DFT-PBEsol gives Cd4SSeTe2 in Cm (remark: doubtful: the gap is so narrow that the bands may be crossed or inverted) a calculated lowest direct bandgap of 0.076 eV.
PET-MAD-S 1.6 (machine-learned potential) predicts that Hf3ZrN4 in R-3m has a lowest optical phonon frequency at Γ (imaginary shown as negative) of 89.53 cm-1.